First-principles data

crystal & space group & system & method & result \\
\hline
Cu₂Y₄O₇ & C2/m & (110) surface plane & r2SCAN+U & VBM depth below vacuum 5.44 eV \\
NbTi₃Zr₂CsO₁₃ & P1̄ & - & r2SCANh & calculated band gap 4.72 eV \\